Simulation summary

At the PET-OMat-S (machine-learned potential) level, Co₂FeGa₃ (P4/mmm, #123) shows an elastic modulus C44 of 102.5 GPa, a νH of 0.315, a vL (polycrystal) of 5.553 km/s, a transverse sound velocity vt of the polycrystalline aggregate of 2.884 km/s and an elastic Debye temperature θD of 419.7 K. According to EAM (force field), Ti3Pd13 (P-6m2) has an elastic modulus C44 of 30.09 GPa, a νH of 0.388, a vL (polycrystal) of 4.476 km/s, a transverse sound velocity vt of the polycrystalline aggregate of 1.917 km/s and an elastic Debye temperature θD of 258.7 K. According to MACE-MPA-0 (machine-learned potential), Cr₇Pt (I4/mmm, #139) has an elastic modulus C44 of 85.77 GPa, a νH of 0.294, a vL (polycrystal) of 5.615 km/s, a transverse sound velocity vt of the polycrystalline aggregate of 3.031 km/s and an elastic Debye temperature θD of 433.7 K. According to PET-OMAD-S (machine-learned potential), CSi7 (P-4m2) has an elastic modulus C44 of 70.58 GPa, a νH of 0.263, a HV (empirical estimate) of 8.917 GPa, a vL (polycrystal) of 8.555 km/s, a transverse sound velocity vt of the polycrystalline aggregate of 4.849 km/s and an elastic Debye temperature θD of 621.4 K. At the SevenNet-0 (machine-learned potential) level, Ag₈Ti (I4/mmm, #139) shows an elastic modulus C44 of 26.52 GPa, a νH of 0.405, a vL (polycrystal) of 3.558 km/s, a transverse sound velocity vt of the polycrystalline aggregate of 1.420 km/s and an elastic Debye temperature θD of 183.5 K. At the MACE-MPA-0 (machine-learned potential) level, CoRu₃Ti₃W (P4mm, #99) shows an elastic modulus C44 of 88.66 GPa, a νH of 0.346, a vL (polycrystal) of 5.877 km/s, a transverse sound velocity vt of the polycrystalline aggregate of 2.851 km/s and an elastic Debye temperature θD of 393.0 K. According to BLYP, Au2Ge (Fm-3m) (on the lattice of Au2Si) has an elastic modulus C44 of 6.01 GPa, a νH of 0.465, a vL (polycrystal) of 2.987 km/s, a transverse sound velocity vt of the polycrystalline aggregate of 0.768 km/s and an elastic Debye temperature θD of 95.97 K. According to r2SCAN meta-GGA, BrCdPSr (R3m, #160) has an elastic modulus C44 of 0.36 GPa. According to PET-OMat-S (machine-learned potential), LaLuNi4Ga2 (P-6m2) has an elastic modulus C44 of 25.72 GPa, a νH of 0.321, a vL (polycrystal) of 4.074 km/s, a transverse sound velocity vt of the polycrystalline aggregate of 2.094 km/s and an elastic Debye temperature θD of 271.6 K. According to MACE-MPA-0+D3(BJ) (machine-learned potential), TiW2O8 (P-3m1) has an elastic modulus C44 of 10.36 GPa, a νH of 0.402, a vL (polycrystal) of 3.730 km/s, a transverse sound velocity vt of the polycrystalline aggregate of 1.512 km/s and an elastic Debye temperature θD of 200.7 K. At the SevenNet-l3i5 (machine-learned potential) level, Al₂Co₈MoTi (P3m1, #156) shows an elastic modulus C44 of 28.94 GPa, a νH of 0.377, a vL (polycrystal) of 5.804 km/s, a transverse sound velocity vt of the polycrystalline aggregate of 2.579 km/s and an elastic Debye temperature θD of 376.9 K. According to PET-OMat-S (machine-learned potential), CrHf₂N₄Nb (I-4m2, #119) has an elastic modulus C44 of 64.61 GPa, a νH of 0.315, a vL (polycrystal) of 6.034 km/s, a transverse sound velocity vt of the polycrystalline aggregate of 3.133 km/s and an elastic Debye temperature θD of 470.0 K. According to EAM (force field), AuPdTa₆ (P4/mmm, #123) has an elastic modulus C44 of 76.59 GPa and a νH of 0.361. According to SevenNet-0 (machine-learned potential), Al₂MgN (P6₃/mmc, #194) (remark: doubtful: it relaxed to a cell whose proportions differ from the given one's by over 8%) has an elastic modulus C44 of 5.84 GPa, a νH of 0.432, a vL (polycrystal) of 6.133 km/s, a transverse sound velocity vt of the polycrystalline aggregate of 2.127 km/s and an elastic Debye temperature θD of 294.2 K. At the PET-OMat-S (machine-learned potential) level, Co₂FePd (P4/nmm, #129) shows an elastic modulus C44 of 107.0 GPa, a νH of 0.331, a vL (polycrystal) of 5.243 km/s, a transverse sound velocity vt of the polycrystalline aggregate of 2.637 km/s and an elastic Debye temperature θD of 380.8 K. According to PET-OMat-S (machine-learned potential), NbTa₈ (I4/mmm, #139) has an elastic modulus C44 of 31.83 GPa, a νH of 0.419, a vL (polycrystal) of 3.825 km/s, a transverse sound velocity vt of the polycrystalline aggregate of 1.426 km/s and an elastic Debye temperature θD of 182.9 K. At the SevenNet-0 (machine-learned potential) level, Co₂Fe₉Pd (P4/mmm, #123) shows an elastic modulus C44 of 69.34 GPa, a νH of 0.432, a vL (polycrystal) of 5.861 km/s, a transverse sound velocity vt of the polycrystalline aggregate of 2.032 km/s and an elastic Debye temperature θD of 299.9 K. According to DFT (PBEsol), CrSn₁₂ (Im-3, #204) has an elastic modulus C44 of 7.96 GPa, a highest spin moment of any atom of 3.556 Bohr magnetons, a νH of 0.414, a vL (polycrystal) of 3.003 km/s, a transverse sound velocity vt of the polycrystalline aggregate of 1.149 km/s and an elastic Debye temperature θD of 131.9 K. At the MACE-MPA-0 (machine-learned potential) level, Au₂GeLaZn (P4/nmm, #129) shows an elastic modulus C44 of 25.96 GPa, a νH of 0.383, a vL (polycrystal) of 3.317 km/s, a transverse sound velocity vt of the polycrystalline aggregate of 1.446 km/s and an elastic Debye temperature θD of 175.1 K. According to HISS, CuRuSc₂ (Fm-3m, #225) has an elastic modulus C44 of 56.62 GPa, a νH of 0.317, a vL (polycrystal) of 5.543 km/s, a transverse sound velocity vt of the polycrystalline aggregate of 2.871 km/s and an elastic Debye temperature θD of 375.1 K. According to EAM (force field), Co₂Ni₂Pt₃ (I4mm, #107) has an elastic modulus C44 of 100.4 GPa, a νH of 0.366, a vL (polycrystal) of 4.121 km/s, a transverse sound velocity vt of the polycrystalline aggregate of 1.891 km/s and an elastic Debye temperature θD of 273.2 K. At the PET-OMat-S (machine-learned potential) level, Ag₂CuTa (P4/mmm, #123) shows an elastic modulus C44 of 62.98 GPa, a νH of 0.360, a vL (polycrystal) of 3.835 km/s, a transverse sound velocity vt of the polycrystalline aggregate of 1.792 km/s and an elastic Debye temperature θD of 237.2 K. According to HSE06 hybrid DFT, BrLaNiO₆ (P312, #149) (on the lattice of LaNiO6I) has an elastic modulus C44 of 43.05 GPa, a highest spin moment of any atom of 1.744 Bohr magnetons, a νH of 0.290, a vL (polycrystal) of 5.765 km/s, a transverse sound velocity vt of the polycrystalline aggregate of 3.137 km/s and an elastic Debye temperature θD of 438.7 K. According to PET-OMat-S (machine-learned potential), Ga₂Ni₂PdRh (P4mm, #99) has an elastic modulus C44 of 20.02 GPa and a νH of 0.412. According to MACE-MPA-0 (machine-learned potential), B₆CaO₁₂Sr₂ (R-3, #148) has an elastic modulus C44 of 12.40 GPa, a νH of 0.294, a vL (polycrystal) of 5.491 km/s, a transverse sound velocity vt of the polycrystalline aggregate of 2.964 km/s and an elastic Debye temperature θD of 428.4 K. At the DFT (PBEsol) level, Al₂As₃Bi₃Ga₄ (P3m1, #156) (on the lattice of Ga4Al2As3Sb3) shows an elastic modulus C44 of 23.68 GPa, a νH of 0.322, a vL (polycrystal) of 3.962 km/s, a transverse sound velocity vt of the polycrystalline aggregate of 2.032 km/s and an elastic Debye temperature θD of 229.3 K. According to MACE-MPA-0 (machine-learned potential), AuPt₃Si₆ (R-3m, #166) has an elastic modulus C44 of 16.88 GPa, a νH of 0.419, a vL (polycrystal) of 4.071 km/s, a transverse sound velocity vt of the polycrystalline aggregate of 1.522 km/s and an elastic Debye temperature θD of 201.6 K. According to HSE06 hybrid DFT, CoMgMnPt (F-43m, #216) has an elastic modulus C44 of 64.04 GPa, a highest spin moment of any atom of 4.295 Bohr magnetons, a νH of 0.320, a vL (polycrystal) of 4.048 km/s, a transverse sound velocity vt of the polycrystalline aggregate of 2.082 km/s and an elastic Debye temperature θD of 279.9 K. At the PET-OMAD-S (machine-learned potential) level, CdHgSe₄Zn₂ (I-42m, #121) shows an elastic modulus C44 of 28.98 GPa, a νH of 0.334, a vL (polycrystal) of 3.658 km/s, a transverse sound velocity vt of the polycrystalline aggregate of 1.828 km/s and an elastic Debye temperature θD of 208.1 K. According to MACE-MPA-0 (machine-learned potential), ScSe₄ (P4/mcc, #124) has an elastic modulus C44 of 11.29 GPa, a νH of 0.284, a vL (polycrystal) of 3.333 km/s, a transverse sound velocity vt of the polycrystalline aggregate of 1.831 km/s and an elastic Debye temperature θD of 204.8 K. At the DFT (PBEsol) level, BiHgSn (I4mm, #107) (remark: doubtful: it relaxed to a cell whose proportions differ from the given one's by over 8%) shows an elastic modulus C44 of 8.34 GPa, a νH of 0.469, a vL (polycrystal) of 2.460 km/s, a transverse sound velocity vt of the polycrystalline aggregate of 0.596 km/s and an elastic Debye temperature θD of 68.03 K. At the PET-OMat-S (machine-learned potential) level, Rh4NiPtAl6 (P4/mmm) shows an elastic modulus C44 of 101.3 GPa, a νH of 0.336, a vL (polycrystal) of 5.657 km/s, a transverse sound velocity vt of the polycrystalline aggregate of 2.813 km/s and an elastic Debye temperature θD of 394.7 K.